Computed values

Q: What does LAK on r2SCAN geometries give for an In atom (bonded to 5 O; 3.42 Å from the defect) at an O vacancy holding one H (charge -1; as H on metal; the missing O was bonded to 1 In, 1 Ga and 1 Zn; nearest metals In at 1.9 Å, Ga at 2.1 Å, Zn at 2.1 Å, Ga at 2.8 Å and Ga at 3.2 Å) in InGaZnO4 with an amorphous structure (remark: such values missed their lab check, which had only other elements; a learned potential made the glass; it may ionize in a larger cell; metals trap two of the electrons, and in HSE06 such forms are almost never as stable as charge +1; the sign means little, as η is near 1)?
A: The indium-115 quadrupolar coupling C_Q is 114 MHz.

Task: estimate the r²SCAN result for an O atom (bonded to 2 In and 2 Ga at 1.84 to 2.61 Å) in a-In–Ga–Zn–O with cation ratio In:Ga:Zn = 1:3:2 (defect-free quenched configuration #1) (remark: such values missed their lab check; a learned potential made the glass).
Answer: nuclear quadrupole coupling constant C_Q of ¹⁷O 5.48 MHz and quadrupolar asymmetry parameter ηQ 0.34